Q: What does WC give for AgAl3P2Se2 [P-4m2] (remark: doubtful)?
A: The hole mass (harmonic mean over directions) is 0.479 m_e.

Task: estimate the r2SCAN result for Mg2CuInS4 [I-42m] (remark: doubtful).
Answer: hole mass (harmonic mean over directions) 0.821 m_e

Q: What does PBEsol give for AgNa2AsS4 [Pmn2_1]?
A: The hole mass (harmonic mean over directions) is 1.094 m_e.

Task: estimate the WC result for LiGaSTe [Cc] (remark: doubtful).
Answer: hole mass (harmonic mean over directions) 0.696 m_e

Task: estimate the optB86b-vdW result for C7H10NO5P [P-1] (at 2 GPa).
Answer: hole mass (harmonic mean over directions) 1.996 m_e

Q: What does r2SCAN+D3(BJ) give for C6H6N2O2 [Pna2_1] (at 2 GPa) (remark: doubtful: two programs disagree under rVV10)?
A: The hole mass (harmonic mean over directions) is 4.654 m_e.

Task: estimate the PBEsol result for Mg6SeS2Te3 [P31m] (remark: doubtful).
Answer: hole mass (harmonic mean over directions) 0.464 m_e

Q: What does r2SCAN give for Cd2Hg3ZnS6 [P3m1]?
A: The hole mass (harmonic mean over directions) is 0.257 m_e.

Q: What does vdW-DF3-opt2 give for HgTeSe2 [C2/m] (remark: doubtful: the gap is so narrow that the bands may be inverted)?
A: The hole mass (harmonic mean over directions) is 0.343 m_e.

Task: estimate the GLLB-SC result for CHBr3 [P63] (at 8 GPa) (remark: doubtful).
Answer: hole mass (harmonic mean over directions) 0.834 m_e

Task: estimate the r2SCAN result for zinc monoxide [P3m1] (+1.2% uniaxial strain along [11-20]).
Answer: hole mass (harmonic mean over directions) 0.584 m_e, median energy of the optical transitions 7.938 eV, energy relative to the unstrained cell 0.550 meV/atom and uniaxial stress, positive in tension 1.315 GPa
Experimentally, unstrained ZnO (wurtzite, P63mc) has a hole mass of 0.59 m_e (single value).

Q: What does rVV10 give for C2P4O4Se3 [C2/c] (remark: doubtful)?
A: The hole mass (harmonic mean over directions) is 0.955 m_e.